low-density amorphous InGaZnO4 (5.53 g/cm³), O atom (bonded to 1 In and 2 Ga; 2.72 Å from the defect) at interstitial H (charge -1; as H on metal; nearest metals Ga at 1.6 Å, Zn at 1.7 Å, Ga at 3.1 Å, Ga at 3.1 Å and Ga at 3.1 Å) by r²SCAN (remark: not checked against measurements; a learned potential made the glass; usually not the lowest form at this charge; without the cell's charged background, about 0.2 eV higher per unit of positive charge; with the core hole its sign may differ) -> initial-state O 1s binding-energy shift (relative to its element's mean in the defect-free film) -0.24 eV, initial-state O 1s binding-energy shift (relative to the same atom without the defect) 0.10 eV